When cleavage of hydrogen from surface-bound SiH3F, with SiH2F and H both staying adsorbed, on tetragonal WSi2(112) terminated by silicon is calculated with rev-vdW-DF2 (remark: this method missed its lab check), the activation energy from the adsorbed reactant is 0.26 eV and the ETS relative to the gas-phase reactant is -0.02 eV. We ran r2SCAN+rVV10//rev-vdW-DF2 on splitting of chemisorbed CHCCHCCF2 into adsorbed CCCHCCF2 and a hydrogen adatom on Al-terminated θ-CuAl2(001) (remark: the same calculation in rev-vdW-DF2 missed its lab check) and found that its activation energy from the adsorbed reactant is 1.40 eV and its ETS relative to the gas-phase reactant is -2.74 eV. When the elementary step CH3C(NH)NH2* → CH3C(N)NH2* + H* at the Al/Co-terminated (110) surface of CoAl is calculated with RPBE//rev-vdW-DF2, the activation energy from the adsorbed reactant is 0.56 eV and the ETS relative to the gas-phase reactant is 0.02 eV. When cleavage of hydrogen from surface-bound SiHI2, with SiI2 and H both staying adsorbed, on tetragonal MoSi2(112) terminated by silicon is calculated with rev-vdW-DF2 (remark: this method missed its lab check), the activation energy from the adsorbed reactant is 0.51 eV. We ran rev-vdW-DF2 on the reaction BH* → B* + H* on Ir(211) (remark: this method missed its lab check; the saddle is mainly another motion than the bond's breaking) and found that its activation energy from the adsorbed reactant is 0.24 eV. When the reaction SiBr2* → SiBr* + Br* on Si-terminated TiSi(210) (axes b < c < a) is calculated with r2SCAN+rVV10//rev-vdW-DF2 (remark: the same calculation in rev-vdW-DF2 missed its lab check), the activation energy from the adsorbed reactant is 0.19 eV and the ETS relative to the gas-phase reactant is -2.65 eV. We ran optB88-vdW//rev-vdW-DF2 on the reaction MoCp(CO)2(NO)* → MoCp(CO)(NO)* + CO* on Mo(110) (remark: the same calculation in rev-vdW-DF2 missed its lab check; it probably has a faster way to split) and found that its activation energy from the adsorbed reactant is 0.53 eV and its ETS relative to the gas-phase reactant is -5.42 eV. When the surface reaction cyclo[CCH(O)CHCHCH](a) → CCHCHCHCHO(a) on the Rh(211) facet is calculated with RPBE//rev-vdW-DF2, the activation energy from the adsorbed reactant is 0.65 eV. When the reaction AlH2(N(CH3)3)* → AlH(N(CH3)3)* + H* on W(110) is calculated with r2SCAN+rVV10//rev-vdW-DF2 (remark: the same calculation in rev-vdW-DF2 missed its lab check), the activation energy from the adsorbed reactant is 0.09 eV. When the reaction Ru(Me-amd)2(CO)* → Ru(Me-amd)(CO)* + Me-amd* on Al-terminated RuAl(100) (Me-amd: N,N'-dimethylacetamidinate) is calculated with optB88-vdW//rev-vdW-DF2 (remark: the same calculation in rev-vdW-DF2 missed its lab check; the barrier may be too low, as DFT didn't follow the whole path), the activation energy from the adsorbed reactant is 0.35 eV. We ran rev-vdW-DF2 on the reaction Ru(CH3)Cp(CO)* → RuCp(CO)* + CH3* on Ru(0001) (remark: this method missed its lab check) and found that its activation energy from the adsorbed reactant is 0.05 eV. We ran RPBE//rev-vdW-DF2 on Mo(HF)(NH)F5* dissociation to Mo(NH)F5* + HF* on β-Mo2N(001) (Mo/N termination) (remark: a bond is so stretched that an adsorbate may be little more than its pieces; only an estimate, as no saddle converged) and found that its activation energy from the adsorbed reactant is 0.01 eV.